At the r2SCAN ΔSCF level, a H interstitial defect in cubic Sc<sub>2</sub>O<sub>3</sub> (charge +1, atom: Sc with 6 O at 2.06 to 2.20 Å and 1 H at 2.15 Å, 2.1 Å from the defect) (remark: such values missed their lab check, which had only other elements) shows a ΔE<sub>B</sub>(Sc 2p) relative to the same site in the perfect lattice of 0.25 eV, a Sc 2p core-level binding energy shift relative to the average over Sc sites in the perfect crystal of 0.23 eV, an initial-state contribution to the Sc 2p core-level shift relative to the same site in the perfect crystal of 0.26 eV and a screening contribution to the Sc 2p binding-energy shift with respect to the corresponding site in the pristine crystal of -0.01 eV.